hydroxylated monoclinic ZrO2(-111) surface (4.5 bridging OH/nm²), surface Zr atom (bonded to 6 O, and to N of the adsorbate; 1.8 Å below the adsorbate-free surface's top heavy atom; one of 2 alike) beside reacted benzotriazole (split into C6H4N3 (on Zr) and H (on O)), coverage 0.75 per nm²; r2SCAN ΔSCF on r2SCAN+rVV10 geometries (remark: its lab check passed, but had no case like this; its calibration, in a metal, may not carry over; other products may be lower; less sure for a transition metal in a compound); Zr 3d5/2 XPS binding energy referred to the vacuum level of the surface before adsorption and calibrated to a single measured peak 186.12 eV
the reaction MoCl4* → MoCl3* + Cl* on Mo(110) precovered with 10.7 Si per nm², 1.12 nm² cell; harmonic transition-state theory on optB88-vdW//rev-vdW-DF2 (remark: the same calculation in rev-vdW-DF2 missed its lab check on clean surfaces' barriers; may be too fast, as any rise to the separated fragments isn't counted); lg(k_fwd/s⁻¹) at 200 °C 12.2; lg(k_fwd/s⁻¹) at 300 °C 12.3; lg(k_fwd/s⁻¹) at 400 °C 12.4; log10 of the reactive sticking coefficient at 300 °C 0.0
monoclinic HfO2 (P21/c), Cr on Hf's site, charge -2, spin 2, about C1 symmetry, nucleus: O with 2 Hf at 1.95 to 1.96 Å, 2.61 Å from the atom with the most spin; DFT-HSE06; isotropic ¹⁷O hyperfine constant A_iso -4.98 MHz; b(¹⁷O) in A∥ = a + 2b -0.99 MHz; electric quadrupole interaction constant eQV_zz/h of O-17 1.03 MHz; asymmetry parameter of the electric-field-gradient (EFG) tensor 0.45; net spin within the atom's Voronoi cell 0.025 electrons; PAW-sphere s spin population of the atom 0.002 electrons
gas-phase reaction VCl2 → VCl + Cl; PBE0-D3(BJ); length of the V-Cl bond to the dissociating ligand before dissociation 2.190 Å; Wiberg-Mayer bond order to the leaving group (total) 0.82; relaxed bond force constant k_relaxed for the bond that dissociates 224 N/m; q_Bader(LG), reactant (LG = leaving group) -0.67 e; electronic dissociation energy to unrelaxed fragments 462 kJ/mol
beta-Ga2O3 (C2/m), N on O's site next to N on O's site, charge -1, spin 1/2, on the O site with 3 Ga at a mean 1.87 Å and the O site with 3 Ga at a mean 1.87 Å, about C2h symmetry, nucleus: O with 3 Ga at 1.84 to 1.95 Å, 3.15 Å from the atom with the most spin, mean of 2 alike; PBEsol on HSE06 geometries (remark: this charge is never the stable one); isotropic ¹⁷O hyperfine constant A_iso -1.76 MHz; b(¹⁷O) in A∥ = a + 2b -1.93 MHz; electric quadrupole interaction constant eQV_zz/h of O-17 6.51 MHz; net spin within the atom's Voronoi cell 0.013 electrons
Mn–Fe pair (neutral atoms, isolated), lowest electronic state found, head-on collision, by centre-of-mass energy; scalar-relativistic r2SCAN (remark: not checked against measurements); internuclear separation at closest approach for E = 1 eV 1.709 Å; internuclear separation at closest approach for E = 3 eV 1.499 Å; internuclear separation at closest approach for E = 10 eV 1.282 Å; internuclear separation at closest approach for E = 30 eV 1.100 Å; internuclear separation at closest approach for E = 100 eV 0.891 Å; internuclear separation at closest approach for E = 300 eV 0.696 Å
CH3(ads) → CH2(ads) + H(ads) on Si-terminated Mo3Si(110); optB88-vdW//rev-vdW-DF2 (remark: not checked against measurements); energy of reaction with all species adsorbed separately 0.71 eV
reaction cod* + O* → cyclo[CH2CH2CHCHCH2CHCHCH]* + OH* on Rh(211), cod: 1,5-cyclooctadiene; rev-vdW-DF2 (remark: this method missed its lab check); activation energy relative to the separately adsorbed reactants 1.50 eV
amorphous InGaZnO4 with a low mass density of 4.75 g cm⁻³, H atom (neighbours In at 1.76 Å (which has 4 O); nearest O at 2.71 and 2.75 Å) at interstitial H (charge -1; as H on metal; nearest metals In at 1.8 Å, Ga at 2.7 Å, Zn at 2.8 Å, Ga at 3.1 Å and In at 3.3 Å); HSE06 on r2SCAN geometries (remark: such values missed their lab check, which had only other elements; a learned potential made the glass; usually not the lowest form at this charge); ²H C_Q 0.053 MHz; EFG tensor asymmetry 0.08
F-43m 3C-SiC with 1.56% Sn occupancy of the C site (7.6×10²⁰ cm⁻³), periodic array of neutral dopants, at the undoped r2SCAN lattice, no spin-orbit coupling; TASK on r2SCAN geometries (remark: the same calculation in HSE06 missed its lab check; other states lie between the host-like edges); calculated shift in bandgap energy from the undoped to the doped crystal (host-like band edges) 0.111 eV
kingstonite (Rh3S4), r2SCAN structure, axes c < a < b; r2SCAN + Boltzmann transport with a constant relaxation time (remark: this method missed its lab check on Hall coefficients for a constant mean free path; the mean Hall coefficient's sign depends on the scattering that is assumed); ordinary Hall coefficient R0 in the weak-field limit at 295 K, averaged over directions (negative for electron-like carriers) -1.74 ×10⁻¹⁰ m³/C
B2 RhGa (Pm-3m), r2SCAN structure; LAK; ballistic conductance per unit area across the (001) plane 0.552 ×10¹⁵ S/m²; ballistic conductance per unit area across the (110) plane 0.477 ×10¹⁵ S/m²; ballistic conductance per unit area across the (111) plane 0.494 ×10¹⁵ S/m²
fluorinated α-Al2O3(0001) (5.1 nm⁻² terminal F, 5.1 nm⁻² bridging F) with adsorbed HfCl4, coverage 0.73 per nm², intact; RPBE-D3//r2SCAN+rVV10 (remark: not checked against measurements); binding energy to the surface (negative if bound) -0.73 eV
ligand substitution reaction [Ga(H2O)6]³⁺ + N2H4 → [Ga(N2H5)(OH)(H2O)4]³⁺ + H2O in water, ligand, in any protonation state: hydrazine; r2SCAN-D4/SMD//B3LYP-D4 with no outer waters (remark: the same calculation in ωB97M-V/SMD missed its lab check; the method's mean absolute error on like measurements is 8.8 log units); log K for binding at 25 °C 8.3
anatase cell of 8 TiO2 units with 4 of its titanium atoms replaced by cerium, one quasi-random cell, stress-free; r2SCAN+rVV10 (remark: this method missed its lab check; the rutile cell is partly reconstructed; the anatase cell is probably only metastable; the anatase cell is partly reconstructed; these methods wrongly put other TiO2 phases below rutile); ΔE vs. rutile 80.6 meV per formula unit
gallium zinc oxide (amorphous, 2 Ga per 1 Zn), Ga atom (with a share of the trapped electrons; neighbours O at 1.88, 1.92 and 1.93 Å; nearest metal Zn at 2.35 Å; 3.33 Å from the defect) at interstitial H (charge -1; as a hydroxyl; nearest metals Ga at 2.4 Å, Zn at 2.4 Å, Ga at 2.7 Å, Ga at 2.9 Å and Ga at 2.9 Å); r2SCAN ΔSCF (remark: not checked against measurements; a learned potential made the glass; metals trap two of the electrons, and in HSE06 such forms are almost never as stable as charge +1; includes a lasting rearrangement of the glass; without the cell's charged background, about 0.2 eV higher per unit of positive charge); Ga 2p chemical shift in binding energy, referenced to the average of all Ga sites in the defect-free film -0.79 eV
interstitial O2 molecule in a-InGaZnO of composition In:Ga:Zn = 2:3:1, mean over sites beside voids; HISS (remark: a learned potential made the glass; not checked against measurements, and a related check on crystals missed); (0/−2) transition level below the conduction band 1.12 eV; (0/−1) acceptor level below the conduction band 1.12 eV; (−1/−2) double acceptor level below the conduction band 1.11 eV
gas-phase dissociative electron attachment e⁻ + TiCl3(NHMe) → TiCl3 + NHMe⁻; ωB97M-V//ωB97X-D3(BJ) (remark: not checked against measurements; unsure, as CCSD(T) disagrees); thermodynamic threshold energy at 0 K 2.67 eV
Ir(C2H4)2Cp adsorbed on Al/Ir-terminated IrAl(110); rev-vdW-DF2 (remark: this method missed its lab check on binding energies); Gibbs free energy change on adsorption (harmonic) at 200 °C and 10 Pa 0.70 eV; Gibbs free energy change on adsorption (harmonic) at 300 °C and 10 Pa 0.97 eV; Gibbs free energy change on adsorption (harmonic) at 400 °C and 10 Pa 1.24 eV
oxygen vacancy with incorporated nitrogen near the interface of amorphous SiO2 on amorphous InGaZnO4, model 2, 1.3 Å into the amorphous InGaZnO4 from interface 2; DFT-HSE06 (remark: one site in one model); integrated spin density in charge state -1 0.00 Bohr magnetons; nearest-neighbour distance of the N atom (N–Ga), q = -1 1.954 Å; IAO partial charge on N (charge state -1) -1.05 e
Sc–Ti pair (neutral atoms, isolated), lowest electronic state found, classical scattering by the repulsive part of the potential, by centre-of-mass energy; scalar-relativistic CCSD(T) (remark: not checked against measurements); MTCS at 100 eV 3.24 Å²; MTCS at 300 eV 1.89 Å²; MTCS at 1000 eV 0.971 Å²; MTCS at 3000 eV 0.452 Å²
a-SiO2 with a surface OH coverage of 4.1 per nm², reaction O-H* + Ru(EtCp)2 → O-Ru(EtCp)* + EtCpH (Ru(EtCp)2 = bis(ethylcyclopentadienyl)ruthenium) at a full inhibitor layer of 1,3-diisopropylimidazol-2-ylidene (bound by IiPr + H* → C9H17N2*; 0.7 per nm²), 1.45 nm² cell; rev-vdW-DF2//r2SCAN+rVV10 (remark: not checked against measurements; one patch of a glass that a learned potential made; the slab has a lower form); ETS relative to the separated reactants 1.01 eV; activation energy Ea referenced to the adsorbed state 1.84 eV; ΔE_rxn (separated reactants → adsorbed products) 0.23 eV; ΔE_rxn (separated reactants → separated products) 2.02 eV
wurtzite ZnO with Mg on 33.3% of the cation sites, (0001) film at +1% biaxial strain, one quasi-random Zn32Mg16O48 cell, single domain; DFT (LDA) (remark: the same calculation in r2SCAN+rVV10 missed its lab check); d33,f (clamped film, out-of-plane) 9.00 pm/V
fragmentation of gas-phase Cr(PF3)3⁺ to PF3⁺ and neutral Cr(PF3)2; ωB97M-V//ωB97X-D3(BJ) (remark: not checked against measurements); fragmentation energy at 0 K 6.53 eV